First-principles data

[PET-OMat-S (machine-learned potential)] In2LaMg6 in P4/mmm, No. 123, Cd at the In position, on 1 of 8 sublattice sites: ΔE_sub = 0.17 eV
[DFT-r2SCAN] Ir7Sc4Ge6 in Im-3m, No. 229, La at the Sc position, on 1 of 8 sublattice sites: ΔE_sub = 0.92 eV
[DFT-HSE06] NiScP in Pnma, No. 62, (001) face, 3.5 Å thick layer: theoretical bandgap = 0.00 eV
[DFT-r2SCAN] double perovskite NbScSr2O6 in P2_1/c, No. 14, (010) face, 11.4 Å thick layer: electron affinity = 2.74 eV
[PBEsol+DMFT] Co3FeYB in P6/mmm, No. 191: highest long-lived on-site d-electron moment in the paramagnetic (PM) phase = 2.190 μB, largest instantaneous d-electron local moment = 2.541 μB
[r2SCAN+SOC] HfMoGe in Pnma, (001) surface, 12.4 Å film (remark: doubtful: it includes the strain energy of another functional's geometry): γ_surf = 2.30 J m-2
[BEEF-vdW] SnGa3Al2Ag2Ba2 in C2, No. 5: theoretical bandgap = 0.00 eV
[optB88-vdW] Au3Pd7 in C2/m, No. 12, (110) face, 7.6 Å thick layer: DOS within ~0.2 eV of E_F = 1.486 states/eV per atom